DFT results

MACE-MPA-0 (machine-learned potential) gives Hf4FeGa (P4/mcc) a B_0 of 102 GPa. BLYP gives substitutional cadmium on the palladium site (Cd_Pd) (site 4 of 4) in InPd9Nb2 (P4/mmm, no. 123) (1 in every 18 substituted) a D(E) averaged from about 0.4 eV below to about 0.4 eV above E_F of 0.859 states/eV per atom. DFT (PBEsol) predicts that a neutral missing nickel atom (v_Ni) in ordered LaNiGe0.5Si0.5 (P4mm, no. 99) (24-site supercell, all Δμ = 0 relative to the elemental phases) has an E_form of 1.47 eV. HSEsol gives InScS3 (P21/m, no. 11) a computed direct band gap of 2.834 eV and a directionally averaged hole effective mass (harmonic mean) of 0.689 mₑ. LAK predicts that InCsBr2 (C2/c, no. 15) has an effective mass of electrons of 0.67 mₑ. DFT (r2SCAN) gives YLaGe3 (C2/c, no. 15) a D(E) averaged from about 0.4 eV below to about 0.4 eV above E_F of 0.491 states/eV per atom. HISS+SOC gives a neutral S vacancy (site 1 of 3) in CaBiBS4 (P-1) (28-atom cell) a computed max. energy gap near E_F of 2.235 eV and a computed ε(lowest unoccupied) − ε(highest occupied) of 2.235 eV. rev-vdW-DF2 gives a neutral carbon interstitial (C_i) in InRu3Zr2 (P4/mmm, no. 123) (24 atoms per supercell) a D(E) averaged from about 0.4 eV below to about 0.4 eV above E_F of 0.402 states/eV per atom. GFN1-xTB (tight binding) gives a neutral missing selenium atom (v_Se) (site 5 of 5) in Mo3NbS3Se5 (Cm, no. 8) (24 atoms per supercell) (remark: doubtful: it relaxed to a cell whose proportions differ from the given one's by over 8%) a D(E) averaged from about 0.4 eV below to about 0.4 eV above E_F of 0.463 states/eV per atom. TM predicts that SnSr5Se6(010) surface (C2/m, no. 12) (t_film = 19.6 Å) has a VBM depth below vacuum of 3.55 eV. DFT (r2SCAN) gives a neutral native aluminum interstitial (Al_i) in AlGa6AsSb6 (Imm2, no. 44) (28 atoms per supercell) a computed ε(lowest unoccupied) − ε(highest occupied) of 0.000 eV. hybrid DFT (HSE06) predicts that Al4Co2Ir (R-3m, no. 166) (remark: doubtful: it includes the strain energy of another functional's geometry) has an E_form of -0.50 eV per atom. r2SCAN+rVV10 predicts that HNiOCl(11-20) surface (P63mc, no. 186) (t_film = 5.0 Å) has a surface energy of 0.73 J m-2. DFT (PBEsol) predicts that neutral sulfur on the selenium site (S_Se) in Y8CSe3S4 (R-3m, no. 166) (32-site supercell, all Δμ = 0 relative to the elemental phases) has an E_form of -0.61 eV. SOGGA predicts that Co2RhMo(11-20) surface (P3m1, no. 156) (t_film = 8.0 Å) has a workfunction of 4.28 eV. vdW-DF-cx gives a neutral missing barium atom (v_Ba) in Mg2BaSb2 (I4/mmm, no. 139) (45 atoms per supercell) a computed max. energy gap near E_F of 0.568 eV and a computed ε(lowest unoccupied) − ε(highest occupied) of 0.000 eV. DFT (r2SCAN) gives TlRbI2 (R-3m, no. 166) a lattice parameter a of 5.112 Å, a c of 25.08 Å, a volumetric mass density of 4.772 g cm⁻³, a nearest-neighbor distance averaged over all atoms of 3.589 Å and a mean interatomic distance between rubidium and its 6 nearest neighbouring atoms of 3.674 Å. DFT (PBEsol) gives CrScO4(110) surface (I41/amd, no. 141) (t_film = 9.5 Å) a net magnetic moment μ of 0.17 μB/atom. DFT (r2SCAN) predicts that neutral gallium on the nickel site (Ga_Ni) in GaNiRhMn (F-43m, no. 216) (32 atoms per supercell) has an average outward displacement of the defect's nearest neighbors of 0.053 Å and a maximum atomic displacement in the host lattice of 0.075 Å. PET-OMat-S (machine-learned potential) predicts that Cr2TiTeS5 (Cm, no. 8) (remark: doubtful: it includes the strain energy of another functional's geometry) has an E_form of -0.75 eV per atom. DFT (r2SCAN) predicts that Al4Cu5Ni (Cm, no. 8) has an E_form of -0.23 eV per atom. DFT (PBEsol) gives Au substituting for Al (next to 8 Al and 4 Ti) in TiAl2 (I41/amd) (1 in 16) a lattice parameter a of 3.930 Å, a c of 24.21 Å, a doped-site bond distance d_avg, averaged over the 12 nearest neighbours of 2.809 Å and a lattice volume change on a per-atom basis of 0.172 %. PBEsol+DMFT gives Ni5Pt3Fe4 (Pm, no. 6) a long-time d-shell moment in the paramagnet (maximum over sites) of 2.535 μB and a maximum equal-time d-shell moment of 2.775 μB. r2SCAN+rVV10 predicts that RuSr2LiO6 (I4/m, no. 87) has a D(E) averaged from about 0.2 eV below to about 0.2 eV above E_F of 0.370 states/eV per atom, a spin polarization near the Fermi level of 93.43 % and a maximum spin magnetic moment on a single atom of 0.612 μB. PET-OMat-S (machine-learned potential) predicts that In7Pd2Ca (I4/mmm, no. 139) has a B_0 of 54 GPa. PET-OMat-S (machine-learned potential) predicts that SnAu2Sr3(110) surface (P4/mmm, no. 123) (t_film = 5.4 Å) has a surface energy of 0.36 J m-2. DFT (LDA) predicts that FeSc6Se2(10-10) surface (P-62m, no. 189) (t_film = 12.7 Å) has a D(E) averaged from about 0.2 eV below to about 0.2 eV above E_F of 1.027 states/eV per atom. hybrid DFT (HSE06) gives substitutional scandium on the zirconium site (Sc_Zr) in BiGaZr6 (Pm-3, no. 200) (1 in every 24 substituted) a D(E) averaged from about 0.4 eV below to about 0.4 eV above E_F of 0.928 states/eV per atom. PBEsol+DMFT predicts that V6GeSb (Pm-3, no. 200) has a long-time d-shell moment in the paramagnet (maximum over sites) of 0.229 μB and a maximum equal-time d-shell moment of 1.898 μB. DFT (PBEsol) predicts that Ni2Si (P-62m) has an E_form of -0.62 eV per atom. Experiment gives Ni2Si (orthorhombic, Pnma) a formation enthalpy of -34.1 kcal/mol, or -0.493 eV/atom (298 K). DFT (PBEsol) gives the (11-20) surface of InGa2BAs4 (R3m) (5.9 Å film) a surface energy of 0.44 J m-2. MEAM (force field) predicts that B2 AlPt(110) surface (t_film = 10.8 Å) has a surface energy of 1.85 J m-2.